Simulation summary

With PET-OMat-S+D3(BJ) (machine-learned potential), we obtain for lutetium trifluoride (space group P-3m1, trigonal) (at 12 GPa) a V/N of 12.2 A^3/atom.